Within DFT-LDA, Ge$_{2}$Bi$_{2}$Te$_{5}$ (R3m) is found to have a theoretical gap between filled and empty levels of 0.186 eV.
Sc3Mn2IrSn3 (Amm2) was studied in r2SCAN meta-GGA, where its volume equals 20.2 Å³ per atom.
CrGaS$_{3}$ (Cmc2$_{1}$) was studied in PET-OMat-S (machine-learned potential) (remark: doubtful: it includes the strain energy of another functional's geometry), where its energy of formation equals -0.68 eV per atom.
Hf$_{3}$ZrO$_{8}$ (C2/m) was studied in HSE06 hybrid DFT, where its lattice constant a equals 9.684 Å, its lattice constant b equals 6.459 Å and its lattice constant c equals 4.844 Å.
Within LDA+U, a neutral S-site vacancy (V$_{\mathrm{S}}$) in tavorite-type HFeSO$_{5}$ (32-atom simulation cell) (remark: not the ground state; doubtful: the moment doesn't fit the electron count, so bands are partly filled on this k-mesh) is found to have a net spin moment of the cell of 19.42 μB and a largest spin moment on one atom of 4.309 μB.
Within r2SCAN meta-GGA, an ultrathin sheet of PtSnMoS$_{6}$ (P312) (1L nanosheet) (remark: doubtful: the cells may differ in a second way, such as a distortion that only some of them made, so their differences needn't come from the stated change) is found to have an ionization potential of 6.02 eV.
Within DFT (PBEsol), a (101)-oriented AgAl$_{3}$ surface (P4/nmm) (11.3 Å thick film) is found to have a surface energy of 1.00 J/m².
Within HSE06 hybrid DFT, CsLiMgS$_{2}$ (I$\bar{4}$m2) is found to have a mean electron mass of 0.45 electron masses.
Rb$_{2}$Cd$_{2}$OSe$_{2}$ (C2/m) was studied in HISS, where its theoretical smallest direct gap equals 2.779 eV.
Rb$_{3}$RhF$_{6}$ (P$\bar{1}$) was studied in DD-RSH-CAM, where its theoretical widest gap near the Fermi level equals 9.711 eV and its theoretical gap between filled and empty levels equals 9.711 eV.
Pt$_{5}$Ag (Cmmm) was studied in EAM (force field), where its lowest optical phonon at the zone centre (negative if imaginary) equals 88.97 cm⁻¹.
Within r2SCAN meta-GGA, a (100)-oriented Pb$_{3}$Sn$_{2}$SeTe$_{4}$ surface (I4/mmm) (4.5 Å thick film) is found to have a theoretical band gap of 1.31 eV.